First-principles data

Mg5Ni (P4/mmm) | LDA (remark: without LO-TO splitting) | highest phonon wavenumber at q = 0 (without LO–TO splitting) 295 cm^-1
C4Si3W (Amm2), under biaxial strain of -1.5% in the (001) plane | MACE-MPA-0 (machine-learned potential) (remark: without LO-TO splitting) | highest phonon wavenumber at q = 0 (without LO–TO splitting) 726 cm^-1
AgAsCu2Te4 (I-42m) | PET-OMAD-S (machine-learned potential) (remark: without LO-TO splitting) | highest phonon wavenumber at q = 0 (without LO–TO splitting) 197 cm^-1
CuInPd (C2/m) | PBEsol | softest optical mode frequency at q = 0 (negative if unstable) 64.02 cm^-1 | electron-phonon coupling parameter 0.364 | electron mean free path at 300 K 10.64 nm
ordered RbInSi0.5Ge1.5O6 (P1) | SevenNet-0 (machine-learned potential) | ΔHf -1.88 eV/atom
ordered BeMgS0.5Te1.5 (P-4m2) | MS0 | CBM effective mass 0.37 m_0
InN4Sc2Y (Cmmm), +1% (001) biaxial strain, out-of-plane dimension fixed | r2SCAN | softest optical mode frequency at q = 0 (negative if unstable) 114.2 cm^-1
AgCaPt4 (F-43m) | PBEsol | ρ(300 K) 27.8 μΩ·cm